With PBEsol ΔSCF on r²SCAN+rVV10 geometries, we obtain for a C atom (in C6H17HfN2O2; bonded to 3 H and C; one of 2 alike) of the adsorbed product of the step O-Hf(NEtMe)3* + H2O2 → O-Hf(NEtMe)2(OOH)* + HNEtMe (earlier: Hf(NEtMe)4 binds at O-H and loses NEtMe as HNEtMe) on (101) face of alpha-cristobalite SiO₂ carrying 4.9 hydroxyls per square nanometre as single silanols (surface coverage 0.61 nm⁻²) (remark: its lab check passed, but had no case like this; the product may have lower forms) a core-level C 1s binding energy (from the vacuum level of the adsorbate-free surface, calibrated to one measured line) of 289.73 eV.